Calculated properties

Sr3AsSb (space group Pmmn), tellurium replacing arsenic (Te_As), 1 in 6 | DFT (r2SCAN) | net spin magnetic moment per cell 0.997 μ_B | largest on-site spin moment 0.025 μ_B
Y2ScInN4 (space group Pmm2), Cd substituting for In, 1 in 4 | DFT (PBEsol) (remark: doubtful) | net spin magnetic moment per cell 0.426 μ_B | largest on-site spin moment 0.074 μ_B
AgC4N3 (space group Ima2), beryllium replacing silver, 1 out of 4 | DFT (LDA) | net spin magnetic moment per cell 0.999 μ_B | largest on-site spin moment 0.113 μ_B
KNiRhCl6 (space group P312), neutral nickel self-interstitial (Ni_i), 27-atom cell | mBEEF | net spin magnetic moment per cell 6 μ_B | largest on-site spin moment 1.548 μ_B